| Compound | Symmetry | Method | Remark | Formation energy from the elements [eV/atom] |
|---|---|---|---|---|
| AlGa₃Sb₂As₂ | #38 | LDA | doubtful: it includes the strain energy of another functional's geometry | -0.1 |